Calculated properties

DFT-r2SCAN run on Ta2RbN3 (P-3m1) finished: magnetic moment = 0.0 μB/atom
LAK run on Al2Zn16Mg15Si31P64 (C2) finished: magnetic moment = 0.0 μB/atom
DFT-r2SCAN run on HgK2SiO4 (I-4) finished: magnetic moment = 0.0 μB/atom
DFT-r2SCAN run on MgScAlSe4 (P4122) finished: magnetic moment = 0.0 μB/atom
r²SCAN+rVV10 run on Mo3In2O12 (R-3c) finished: magnetic moment = 0.0 μB/atom
DFT-r2SCAN run on V3IrO9 (P-31c) finished: magnetic moment = 0.0 μB/atom
r²SCAN+rVV10 run on Ag6Ba5C32 (P-3m1) finished: magnetic moment = 0.0 μB/atom
DFT-r2SCAN run on Co2DyCaSi2 (P4/nmm) (remark: 4f moments left out) finished: magnetic moment = 0.0 μB/atom
r²SCAN+rVV10 run on Ag3AuSe2 (I4132) finished: magnetic moment = 0.0 μB/atom
DFT-PBEsol run on Ga2Rh3Ca (P6/mmm) finished: magnetic moment = 0.0 μB/atom
DFT-r2SCAN run on Al2Mg15LiTe18 (P-1) finished: magnetic moment = 0.0 μB/atom
HSE06+D3 run on HfLi2I6 (R-3) finished: magnetic moment = 0.0 μB/atom